formula & space group & functional & result \\
\hline
ZrNiAl-type LaPdSn & - & r²SCAN & highest phonon energy 21 meV \\
ordered Ge0.125Si0.875 & No. 215 & r²SCAN & Frohlich coupling (hole) 0.00017; Frohlich coupling (electron) 0.00015 \\